First-principles data

Compound, Symmetry, Theory, Density [g/cc], Energy relative to the most stable decomposition products [meV atom⁻¹], Cohesive energy per atom [eV per atom], Density of states at the Fermi energy [per eV per atom]
tetragonal Ta2V4InSn, P4/mmm, r²SCAN, 9.95, 35, 5.13, 0.75